First-principles data

When Ru5Rh [Pmm2] (+4.5% axial strain in the [100] direction) is calculated with DFT-PBEsol, the electronic density of states near the Fermi level (within about 0.4 eV) is 0.955 states/eV per atom.
We ran optB88-vdW on HfMoSi4 [Cmme] (remark: doubtful) and found that its electronic density of states near the Fermi level (within about 0.4 eV) is 0.316 states/eV per atom.
We ran DFT (r2SCAN) on Ti7NbC4 [R3m] and found that its electronic density of states near the Fermi level (within about 0.4 eV) is 0.526 states/eV per atom.
We ran DFT (r2SCAN) on WAl4 [Cm] (uniaxial [001] strain of +1%, laterally clamped) (remark: doubtful) and found that its electronic density of states near the Fermi level (within about 0.4 eV) is 0.258 states/eV per atom.
When MoReS2Te2 [Imm2] ((001) biaxial strain, ε = +2%) is calculated with DFT-PBE, the electronic density of states near the Fermi level (within about 0.4 eV) is 0.398 states/eV per atom.
We ran DFT-PBEsol on BiAsPI [P3m1] (pressurized to 0.5 GPa) and found that its electronic density of states near the Fermi level (within about 0.4 eV) is 0.369 states/eV per atom.
When TeSe3 [Cmmm] is calculated with LAK, the electronic density of states near the Fermi level (within about 0.4 eV) is 0.529 states/eV per atom.
We ran DFT-PBEsol on Ti4Ni7Ge6 [Im-3m] (remark: doubtful) and found that its electronic density of states near the Fermi level (within about 0.4 eV) is 0.888 states/eV per atom.
We ran LDA (VWN) on Co3NiSi8 [Cmmm] and found that its electronic density of states near the Fermi level (within about 0.4 eV) is 0.285 states/eV per atom.
We ran GFN1-xTB (tight binding) on NbSSe [P3m1] ((0001) biaxial strain, ε = +2.4%) and found that its electronic density of states near the Fermi level (within about 0.4 eV) is 1.052 states/eV per atom, its strain energy per atom is 7.556 meV/atom and its mean in-plane stress (negative in compression) is 2.744 GPa.
We ran DFT-PBEsol on Ti3Nb2WN6 [Cmmm] and found that its electronic density of states near the Fermi level (within about 0.4 eV) is 0.487 states/eV per atom.
We ran DFT-PBEsol on Li3Fe3PdO8 [R-3m] (-0.8% biaxial strain in the (0001) plane) (remark: doubtful: two programs disagree under PBEsol) and found that its electronic density of states near the Fermi level (within about 0.4 eV) is 0.419 states/eV per atom.
When Ag2PbGeS4 [Ama2] is calculated with DFT-PBEsol, the electronic density of states near the Fermi level (within about 0.4 eV) is 0.135 states/eV per atom and the energy relative to the ordered I-4 structure is 65.21 meV/atom.
We ran r²SCAN+rVV10 on Li7Sn2 [Cmmm] and found that its electronic density of states near the Fermi level (within about 0.4 eV) is 0.146 states/eV per atom.
We ran GFN1-xTB (tight binding) on HfZr2TiSe8 [P2/m] ((100) biaxial strain, ε = +0.5%) and found that its electronic density of states near the Fermi level (within about 0.4 eV) is 0.773 states/eV per atom.
We ran rev-vdW-DF2 on TaNbSeSTe2 [P3m1] (pressurized to 2 GPa) and found that its electronic density of states near the Fermi level (within about 0.4 eV) is 0.778 states/eV per atom.
When monoclinic Fe3Se4 [C2/m] (non-spin-polarized) is calculated with DFT-PBE, the electronic density of states near the Fermi level (within about 0.4 eV) is 1.022 states/eV per atom and the energy difference E − E(FM start) is 55.13 meV per Fe atom.
We ran PBE+D3(BJ) on TaWMo2Se8 [Pmm2] (applied [100]–[001] shear of +1.12%) (remark: doubtful) and found that its electronic density of states near the Fermi level (within about 0.4 eV) is 0.273 states/eV per atom.
We ran DFT-PBEsol on ordered Ta0.5Nb0.5C [P-6] and found that its electronic density of states near the Fermi level (within about 0.4 eV) is 0.527 states/eV per atom.
When Tl8WSSe6 [P3m1] is calculated with rVV10, the electronic density of states near the Fermi level (within about 0.4 eV) is 0.491 states/eV per atom.
When In6PAs3Sb2 [P3m1] is calculated with revPBE, the electronic density of states near the Fermi level (within about 0.4 eV) is 0.471 states/eV per atom.
We ran PBE+D3 on In2B4N5As [P3m1] (remark: doubtful: the k-mesh, or the interpolation on it, may be too coarse) and found that its electronic density of states near the Fermi level (within about 0.4 eV) is 0.198 states/eV per atom.
When HfSTe [P3m1] is calculated with r²SCAN+rVV10, the electronic density of states near the Fermi level (within about 0.4 eV) is 0.169 states/eV per atom.
We ran rev-vdW-DF2 on NbW2MoS8 [Pmm2] (lattice parameters set to NbW2MoSe8 values) and found that its electronic density of states near the Fermi level (within about 0.4 eV) is 0.225 states/eV per atom.